Calculated properties

Calculations on GaAs doped to 10^18.85 cm⁻³ with beryllium and grown at 1000 °C with the anion chemical potential a fraction 0.15 of the way from the anion-poor to the anion-rich limit with our DFT code (r2SCAN) (remark: an upper limit) yield a log₁₀ of the charge carried by compensating defects in e per cm³ of 12. With our DFT code (r2SCAN), we obtain for beryllium-doped GaAs containing 50 mol% GaP, with a dopant concentration of 10^18.5 cm⁻³, after growth in 10^−3.5 bar of hydrogen at 480 °C and anion share 0.6 followed by annealing at 350 °C (remark: an upper limit) a log₁₀ of the charge carried by compensating defects in e per cm³ of 12. With VASP (PBEsol), we obtain for GaP with 40% AlP, doped with 10^17.25 cm⁻³ Be, grown at 850 °C with anion share 0.45 and 10^−1 bar of hydrogen, annealed at 550 °C (remark: an upper limit) a log₁₀ of the charge carried by compensating defects in e per cm³ of 12. Calculations on SnO doped to 10^18.75 cm⁻³ with thallium and grown at 300 °C with the anion chemical potential a fraction 1 of the way from the anion-poor to the anion-rich limit with our DFT code (r2SCAN) (remark: an upper limit) yield a log₁₀ of the charge carried by compensating defects in e per cm³ of 12.